First-principles data

Within r²SCAN, CaScAsF2 [P3m1] is found to have an integrated molar absorption coefficient of the strongest IR line of 514 km/mol per formula unit, a ΣI_IR/V (all modes) of 27.82 km/mol per Å³, a ratio of strongest-line to total infrared intensity (I_max/I_tot) of 22 % and a maximum zone-center phonon frequency without the nonanalytic correction of 345 cm^-1.